Calculated properties

ZrTi5N6 in P4/mmm, tetragonal by DFT-r2SCAN -> energy of formation -1.91 eV per atom
Nb2TiSiC4 in P3m1, trigonal, [11-20] axis strained uniaxially by +0.8% by SevenNet-l3i5 (machine-learned potential) (remark: without LO-TO splitting) -> top optical phonon 776 cm⁻¹
Ir3Pt in R-3m, rhombohedral by DFT-HSE06 (remark: doubtful: it includes the strain energy of another functional's geometry) -> energy of formation 0.04 eV per atom
MoGeSi in Imm2, orthorhombic, lattice fixed to that of TiGeSi by DFT-PBEsol -> density of states within about 0.2 eV of the Fermi level 0.362 states/eV per atom, mean Fermi velocity 4.701 10⁵ m/s, Drude plasma energy (mean over directions) 4.031 eV, resistivity times mean free path, ρλ (mean over directions) 16.05 10⁻¹⁶ Ω m²
Li2BaSrP2 in P-3m1 by WC -> hole mass (harmonic mean over directions) 0.294 m_e
CdGeN2 in I-42d by PBEsol+D3(BJ) -> volume 12.8 Å³ per atom
VHfTaC3 in P-3m1, trigonal by DFT-PBEsol -> lowest optical phonon at the zone centre (negative if imaginary) 77.68 cm⁻¹
Rb2CrF5 in P4/mmm, tetragonal by HSE03 -> largest spin moment on one atom 2.559 μB
K2PbSe2O8 in R-3m, rhombohedral by PBEsol+D3 -> computed smallest direct gap 3.174 eV
Y2ZrP3 in I4/mmm, tetragonal by DFT-PBEsol -> density of states within about 0.2 eV of the Fermi level 0.260 states/eV per atom
InAl3PAs3 in Pmm2, orthorhombic, under uniaxial strain of -3% in the [010] direction, other dimensions fixed by DFT-r2SCAN (remark: without LO-TO splitting) -> top optical phonon 436 cm⁻¹
BaSr2Mn2O8 in R3m, rhombohedral by DFT-r2SCAN -> net moment 0.31 μB per atom
NaO in P63/mmc, hexagonal by DFT-PBEsol -> energy of formation -1.07 eV per atom [experiment: Na2O2 (P-62m): formation enthalpy -510.9 kJ/mol (298 K)]
BaAg2Si2 in I4/mmm, tetragonal, (110) in-plane biaxial strain of +2% by DFT-r2SCAN -> density of states within about 0.2 eV of the Fermi level 0.348 states/eV per atom, energy relative to the unstrained cell 6.910 meV/atom, mean in-plane stress, positive in tension 2.491 GPa
BaAgAuF6 in C2, monoclinic, [001]–[010] shear strain: +6.75% by vdW-DF-C09 -> energy relative to the unstrained cell -0.411 meV/atom, shear stress -0.088 GPa
ZnCd3Zr4Bi4 in I4mm, tetragonal by PET-OMat-S (machine-learned potential) -> elastic constant C44 18.66 GPa, Poisson's ratio (Hill average) 0.346, longitudinal speed of sound in a polycrystal 2.943 km/s, transverse speed of sound in a polycrystal 1.429 km/s, elastic Debye temperature 162.9 K
GaAlB2P4 in Amm2, orthorhombic, biaxially strained by -3% in the (001) plane, cell otherwise fixed by DFT-PBEsol -> lowest optical phonon at the zone centre (negative if imaginary) 89.77 cm⁻¹
Ba3SrPd4Ag2 in C2, monoclinic by GAM -> volume 29.6 Å³ per atom
V4GaGe in P4/mmm, tetragonal, (001) in-plane biaxial strain of +2% by DFT-PBEsol (remark: without LO-TO splitting) -> top optical phonon 325 cm⁻¹
Ga5As3Se3 in Pmm2, orthorhombic, lattice fixed to that of Ga5P3Se3 by DFT-HSE06 -> computed smallest direct gap 1.695 eV [experiment: unstrained Ga2.5As1.5Se1.5 (alloy, sphalerite, F-43m): band gap 1.6 eV (conductivity and Hall vs temperature)]
InGaSTe in Pm, monoclinic, biaxially strained by +2% in the (001) plane, cell otherwise fixed by DFT (LDA) -> energy relative to the unstrained cell 3.908 meV/atom, mean in-plane stress, positive in tension 1.176 GPa
Sr2LaTaSe6 in R-3, rhombohedral, lattice fixed to that of Ba2LaTaSe6 by DFT-r2SCAN -> mean distance to the nearest neighbour 2.748 Å, mean distance from the Sr site to its 6 nearest neighbours 3.183 Å
Cs8AsPI2 in C2/m, monoclinic by DFT (LDA) -> elastic Debye temperature 85.36 K
CsCl-type RuAl, [001]–[110] shear strain: +1.5% by DFT-r2SCAN -> density of states within about 0.2 eV of the Fermi level 0.760 states/eV per atom, mean Fermi velocity 5.798 10⁵ m/s, energy relative to the unstrained cell 1.255 meV/atom, shear stress 2.034 GPa
Zr3NiAgCuAl3 in P-6, hexagonal by WC -> computed band gap 0.00 eV
NiAl in P213 by rSCAN -> density of states within about 0.2 eV of the Fermi level 0.335 states/eV per atom
Li2GeSe3 in Imm2, orthorhombic by DFT-PBEsol -> hole mass (harmonic mean over directions) 0.901 m_e
Ba2LaNdN2 in P4mm, tetragonal by DFT-HSE06 -> density of states within about 0.4 eV of the Fermi level 0.666 states/eV per atom, spin polarisation near the Fermi level 38.50 %, largest spin moment on one atom 2.829 μB
Cu2CdSnSe3Te in Cm, -1.5% biaxial strain in the (010) plane, other dimensions held by BEEF-vdW (remark: without LO-TO splitting) -> top optical phonon 211 cm⁻¹
TiOsCoGa in F-43m, cubic by DFT-HSE06 -> lowest optical phonon at the zone centre (negative if imaginary) 217.4 cm⁻¹
CdHg2ZnTeS3 in Cm by DFT-HSE06 -> volume 26.4 Å³ per atom
Pd2B in Pnnm, orthorhombic by optB88-vdW -> density of states within about 0.2 eV of the Fermi level 0.275 states/eV per atom